Simulation summary

crystal & space group & system & functional & remark & result \\
\hline
(010) Mg2Pt3Al surface & Cmmm & film 12.3 angstroms in thickness & r²SCAN & - & density of states within about 0.2 eV of the Fermi level 0.349 states/eV per atom \\
(010) PtSn2 surface & P2_1/c & film 9.9 angstroms in thickness & r²SCAN & doubtful & density of states within about 0.2 eV of the Fermi level 0.458 states/eV per atom \\
Y2AsSb & P63/mmc & - & HSE & - & density of states within about 0.2 eV of the Fermi level 0.111 states/eV per atom \\
(10-11) MgRh2Bi4 surface & R-3m & film 11.6 angstroms in thickness & r²SCAN & doubtful & density of states within about 0.2 eV of the Fermi level 0.642 states/eV per atom \\
AgBrCl & Cm & isolated sheet, 3-layer slab & rVV10 & - & density of states within about 0.2 eV of the Fermi level 0.798 states/eV per atom \\
(100) Sr2Cu2Zn surface & Immm & film 4.2 angstroms in thickness & DFT-LDA & doubtful & density of states within about 0.2 eV of the Fermi level 0.445 states/eV per atom \\
(110) Zr2FeIn surface & P4/mmm & film 8.9 angstroms in thickness & DFT-LDA & - & density of states within about 0.2 eV of the Fermi level 0.734 states/eV per atom; largest spin moment on one atom 0.001 μB \\
(100) BaAu2GaAl surface & I-4m2 & film 4.5 angstroms in thickness & HSE & - & density of states within about 0.2 eV of the Fermi level 0.859 states/eV per atom \\
(10-10) CaMgSc2Zn4 surface & R-3m & film 4.1 angstroms in thickness & r2SCAN+rVV10 & - & density of states within about 0.2 eV of the Fermi level 0.924 states/eV per atom \\
(010) TiCoSi surface & P2_1/m & film 7.3 angstroms in thickness & r²SCAN & - & density of states within about 0.2 eV of the Fermi level 0.786 states/eV per atom \\
(100) BaZn3Ga surface & I4mm & film 6.7 angstroms in thickness & HSE & doubtful & density of states within about 0.2 eV of the Fermi level 0.531 states/eV per atom \\
(101) Nb2Pd surface & I4/mcm & film 6.0 angstroms in thickness & GGA-PBEsol & - & density of states within about 0.2 eV of the Fermi level 1.108 states/eV per atom \\
Co8Sn & I4/mmm & (101) surface, 9.7 Å film & r²SCAN & - & density of states within about 0.2 eV of the Fermi level 0.614 states/eV per atom; spin polarisation near the Fermi level -49.49 %; largest spin moment on one atom 2.043 μB \\
Zr5In & Cmmm & - & HISS & - & density of states within about 0.2 eV of the Fermi level 0.914 states/eV per atom \\
(001) MgScNi surface & Cmcm & film 5.7 angstroms in thickness & r2SCAN+rVV10 & - & density of states within about 0.2 eV of the Fermi level 0.763 states/eV per atom \\
(10-10) Ta2Fe3Ga surface & P6_3/mmc & film 12.5 angstroms in thickness & r²SCAN & - & density of states within about 0.2 eV of the Fermi level 0.786 states/eV per atom; spin polarisation near the Fermi level 33.58 %; largest spin moment on one atom 2.999 μB \\
Ti2Co2In & P4/mbm & - & HISS & - & density of states within about 0.2 eV of the Fermi level 0.434 states/eV per atom \\
(110) TiVRuSn surface & F-43m & film 6.7 angstroms in thickness & r²SCAN & - & density of states within about 0.2 eV of the Fermi level 0.480 states/eV per atom; spin polarisation near the Fermi level 67.00 %; largest spin moment on one atom 2.605 μB \\
TaV4Mo5 & P4/mmm & - & TASK & - & density of states within about 0.2 eV of the Fermi level 0.717 states/eV per atom \\
(11-20) BaAuSn surface & P6_3/mmc & film 7.0 angstroms in thickness & HSE & doubtful & density of states within about 0.2 eV of the Fermi level 0.822 states/eV per atom \\
(001) Ag2CuIn4 surface & C2/m & film 16.2 angstroms in thickness & DFT-LDA & - & density of states within about 0.2 eV of the Fermi level 0.447 states/eV per atom \\
(100) Ti6RhNi5 surface & C2/m & film 19.1 angstroms in thickness & r²SCAN & - & density of states within about 0.2 eV of the Fermi level 1.041 states/eV per atom \\
(001) ZrPtSi2 surface & Cmcm & film 9.8 angstroms in thickness & HISS & - & density of states within about 0.2 eV of the Fermi level 0.326 states/eV per atom \\
ZrTi3Nb3 & - & slab cut parallel to the (001) plane, about 15 Å thick, orientation given in the ordered crystal's axes, with hafnium in place of the outermost zirconium & GGA-PBEsol & - & density of states within about 0.2 eV of the Fermi level 1.520 states/eV per atom \\